Cu5Sn [F-43m] was studied in DFT (r2SCAN), where its real dielectric function ε1(633 nm) equals -14 and its ε2 at 633 nm equals 19.
Cu2PdGeS4 [I-42m] was studied in DFT (r2SCAN), where its real dielectric function ε1(633 nm) equals 3.9 and its ε2 at 633 nm equals 2.5.
NbRuRhIr [Pmmm] was studied in DFT (r2SCAN), where its real dielectric function ε1(633 nm) equals 11 and its ε2 at 633 nm equals 40.
Within DFT (r2SCAN), TiIr5 [Cmmm] is found to have a real dielectric function ε1(633 nm) of -4.7 and an ε2 at 633 nm of 41.
Zr4AuZn5 [C2/m] was studied in DFT (r2SCAN), where its real dielectric function ε1(633 nm) equals -1.4 and its ε2 at 633 nm equals 16.
Within DFT (r2SCAN), SrCaIr2 [Amm2] is found to have a real dielectric function ε1(633 nm) of 7.2 and an ε2 at 633 nm of 11.
Within r2SCAN+rVV10, SrY3Se4 [Cmmm] is found to have a real dielectric function ε1(633 nm) of -2.7 and an ε2 at 633 nm of 1.7.
BaRhIrSi2 [I-4m2] was studied in DFT (r2SCAN), where its real dielectric function ε1(633 nm) equals -0.95 and its ε2 at 633 nm equals 13.
Within DFT (r2SCAN), NiPd2Au [R-3m] is found to have a real dielectric function ε1(633 nm) of -11 and an ε2 at 633 nm of 21.
BaMg4AgIn2 [R-3m] was studied in DFT (r2SCAN), where its real dielectric function ε1(633 nm) equals -6.4 and its ε2 at 633 nm equals 37.
CaRhAs2 [I4/mmm] was studied in DFT (r2SCAN), where its real dielectric function ε1(633 nm) equals -2.2 and its ε2 at 633 nm equals 11.
ErCuIn [P-62m] was studied in DFT (r2SCAN), where its real dielectric function ε1(633 nm) equals -1.5 and its ε2 at 633 nm equals 16.
Within DFT (r2SCAN), Y3Zn4Sn2 [C2/m] is found to have a real dielectric function ε1(633 nm) of 1.1 and an ε2 at 633 nm of 18.
Ni2RhZnN [P4/mmm] was studied in DFT (r2SCAN), where its real dielectric function ε1(633 nm) equals -0.75 and its ε2 at 633 nm equals 13.
CeCm4N5 [R-3m] was studied in DFT (r2SCAN), where its real dielectric function ε1(633 nm) equals 5.7 and its ε2 at 633 nm equals 7.8.
Within DFT (r2SCAN), MgFe5 [F-43m] is found to have a real dielectric function ε1(633 nm) of -1.7 and an ε2 at 633 nm of 19.
Within DFT (r2SCAN), Ta2VCo9 [P4/mmm] is found to have a real dielectric function ε1(633 nm) of 11 and an ε2 at 633 nm of 46.
Within DFT (r2SCAN), Ca2Cu3 [Immm] is found to have a real dielectric function ε1(633 nm) of -9.5 and an ε2 at 633 nm of 9.0.
BaAu2GaSn [P4/nmm] was studied in DFT (r2SCAN), where its real dielectric function ε1(633 nm) equals -6.2 and its ε2 at 633 nm equals 18.
ScZrCS [P-6m2] was studied in DFT (r2SCAN), where its real dielectric function ε1(633 nm) equals 11 and its ε2 at 633 nm equals 9.3.
Within DFT (r2SCAN), Mg3Ag2Ga3 [Cmcm] is found to have a real dielectric function ε1(633 nm) of -11 and an ε2 at 633 nm of 22.
Within DFT (r2SCAN), V6Ga2C [I4/mmm] is found to have a real dielectric function ε1(633 nm) of 1.6 and an ε2 at 633 nm of 23.
CrB-type YGe was studied in DFT (r2SCAN), where its real dielectric function ε1(633 nm) equals 7.7 and its ε2 at 633 nm equals 11.
Ba3Pt4Sb4 [Immm] was studied in r2SCAN+rVV10, where its real dielectric function ε1(633 nm) equals -3.4 and its ε2 at 633 nm equals 14.
Within DFT (r2SCAN), Mg3Ru5P4 [Pm] is found to have a real dielectric function ε1(633 nm) of 6.9 and an ε2 at 633 nm of 21.
Within DFT (r2SCAN), Y2Ni4Ga3 [Cmce] is found to have a real dielectric function ε1(633 nm) of -4.3 and an ε2 at 633 nm of 19.
Mg4Pd2Ag [R-3m] was studied in DFT (r2SCAN), where its real dielectric function ε1(633 nm) equals -17 and its ε2 at 633 nm equals 8.3.
Within DFT (r2SCAN), V4GeC2P [P-6m2] is found to have a real dielectric function ε1(633 nm) of -0.37 and an ε2 at 633 nm of 18.
CaTi2N3 [Immm] was studied in DFT (r2SCAN), where its real dielectric function ε1(633 nm) equals 4.9 and its ε2 at 633 nm equals 5.2.
La2Pd6SiB [R-3m] was studied in DFT (r2SCAN), where its real dielectric function ε1(633 nm) equals 1.6 and its ε2 at 633 nm equals 16.
Within DFT (r2SCAN), Ca2Ni4SnAs3 [P-4m2] is found to have a real dielectric function ε1(633 nm) of -3.1 and an ε2 at 633 nm of 9.7.
Y4PtGe8 [Pmm2] was studied in DFT (r2SCAN), where its real dielectric function ε1(633 nm) equals 2.4 and its ε2 at 633 nm equals 19.